Formula; System; Functional; Remark; Result
CF3COOH adsorbed on bare RuAl(110); coverage 1.00 per nm², intact; vdW-DF2; the same calculation in r2SCAN+rVV10 missed its lab check; adsorption energy (negative if bound) -0.69 eV
InMe3 adsorbed on fluorinated monoclinic HfO2(001), with 7.6 bridging F per nm²; adsorbed as the whole molecule, 0.95 per square nanometre; r²SCAN+rVV10; "not checked against measurements; one of several forms of this termination; the surface is metastable, as it has a lower form"; adsorption energy (negative if bound) -1.23 eV
atomic I adsorbed on Si-terminated C54-TiSi2(111) precovered with 17.6 Si per nm²; 1.36 nm² cell; RPBE//rev-vdW-DF2; "the same calculation in rev-vdW-DF2 missed its lab check on clean surfaces; the surface itself rearranges; the layer rearranges into a lower form than its reference; the layer has a lower arrangement that the search missed; the search may have missed a lower arrangement of the layer"; "adsorption energy (negative if bound) -2.37 eV; change in adsorption energy from the clean surface (positive if weaker) -0.40 eV"
AlMe3 adsorbed on amorphous SiO2 with 4.1 F per nm²; coverage 0.69 per nm², intact; RPA+rSE@PBEsol//r²SCAN+rVV10; "not checked against measurements; one small patch, and a learned potential made the glass; counts from the monomer, though the vapour can be largely dimers; the surface is metastable, as it has a lower form; at best metastable, as a reacted form is lower in r2SCAN+rVV10"; adsorption energy (negative if bound) -0.52 eV
SiF₃I adsorbed at the Ni-terminated (100) face of δ-Ni₂Si, with axes b < a < c; -; rev-vdW-DF2; this method missed its lab check; "adsorption energy (negative if bound) -0.79 eV; formation energy (against HF(g), SiH4(g), HI(g) and H2(g)) -5.22 eV"
CoCp2 adsorbed on hydroxylated hexagonal La2O3(0001), with 10.0 OH per nm²; coverage 0.83 per nm², intact; r²SCAN+rVV10; "not checked against measurements; one of several forms of this termination; the surface is metastable, as it has a lower form"; adsorption energy (negative if bound) -0.78 eV
MeOH adsorbed on a free monolayer of MoS2; adsorbed as the whole molecule, 0.72 per square nanometre; ωB97M-V//r²SCAN+rVV10; not checked against measurements; adsorption energy (negative if bound) -0.26 eV
PH₃/W(110), clean surface; adsorbed as the whole molecule, 0.88 per square nanometre; r²SCAN+rVV10; "this method missed its lab check; at best metastable, as a reacted form is lower in r2SCAN+rVV10"; adsorption energy (negative if bound) -1.57 eV
TiCl₄ + clean bixbyite Y₂O₃(111) system; adsorbed as the whole molecule, 0.52 per square nanometre; ωB97M-V//r²SCAN+rVV10; "not checked against measurements; at best metastable, as a reacted form is lower in r2SCAN+rVV10"; adsorption energy (negative if bound) -3.87 eV
AlMe3 adsorbed on fluorinated bixbyite In2O3(111), with 10.1 F per nm²; adsorbed as the whole molecule, 0.56 per square nanometre; rev-vdW-DF2//r²SCAN+rVV10; "not checked against measurements; partly dissociated, with a bond stretched by over 18%; one of several forms of this termination; counts from the monomer, though the vapour can be largely dimers; at best metastable, as a reacted form is lower in r2SCAN+rVV10"; adsorption energy (negative if bound) -1.98 eV
H2 adsorbed on Mo(321) precovered with 10.8 O per nm²; 1.11 nm² cell; RPBE//rev-vdW-DF2; the same calculation in rev-vdW-DF2 missed its lab check on clean surfaces; adsorption energy (negative if bound) -0.23 eV
SiH3Cl adsorbed on Ni/Si-terminated NiSi(010) (axes b < a < c); -; rev-vdW-DF2; "this method missed its lab check; some starts fell apart, so it may be short-lived"; "adsorption energy (negative if bound) -0.96 eV; formation energy (against SiH4(g), HCl(g) and H2(g)) -1.71 eV"